Simulation summary

Compound & Space group & Case & Method & Remark & ⁶⁹Ga isotropic hyperfine coupling [MHz] & ⁶⁹Ga anisotropic hyperfine parameter b (A∥ = a + 2b) [MHz] \\
\hline
wurtzite gallium(III) nitride & P6$_3$mc, no. 186 & Cd$_\text{Ga}$–Mg$_\text{Ga}$, charge 0, spin 1, about Cs symmetry, nucleus: Ga with 4 N at 1.92 to 1.95 Å, 3.82 Å from the atom with the most spin, mean of 2 alike & HSE06 & the isotropic part lacks core polarization & -17.9 & 1.19 \\
3C-gallium(III) phosphide & - & O$_\text{P}$–Zn$_\text{Ga}$, charge -1, spin 1/2, about Cs symmetry, nucleus: Ga with 4 P at 2.35 to 2.37 Å, 3.92 Å from the atom with the most spin, mean of 2 alike & DD-PBE0 on HSE06 geometries & this charge is never the stable one; the isotropic part lacks core polarization & 148 & 5.34 \\
monoclinic gallia & - & point defect Sb$_\text{Ga}$, charge +1, spin 1/2, on the Ga site with 6 O at a mean 2.00 Å, about Cs symmetry, nucleus: Ga with 4 O at 1.82 to 1.89 Å, 3.51 Å from the atom with the most spin, mean of 3 alike & r2SCAN on HSE06 geometries & this charge is never the stable one; the isotropic part lacks core polarization; in a test radical the isotropic part was over 25% off the all-electron value & 39.1 & 1.29 \\
zinc-blende gallium(III) arsenide & F-43m, no. 216 & N$_\text{As}$–Se$_\text{As}$, charge 0, spin 1/2, about Cs symmetry, nucleus: Ga with 1 N at 2.06 Å and 3 As at 2.50 to 2.52 Å, 3.36 Å from the atom with the most spin, mean of 2 alike & HSE06 & this charge is never the stable one; the cell is far too small for this state; the isotropic part lacks core polarization & 478 & 3.71 \\